First-principles data

Task: estimate the PBEsol result for orthorhombic Mg8O7N (space group #69) (closely spaced impurity pair).
Answer: shortest distance between the two N atoms 2.887 Å